First-principles data

Calculations on SrCu3 (P63/mmc) with DFT (PBEsol) (remark: without LO-TO splitting) yield a highest zone-center phonon frequency of 237 cm-1.